Computed values

SrPbF4 (P4/mmm) / DFT-PBEsol / formation energy: -3.16 eV/atom
HfVAlC (P-3m1), P-3m1 ordering, 25% unlike pairs / MACE-MPA-0 (machine-learned potential) / formation energy: -0.56 eV/atom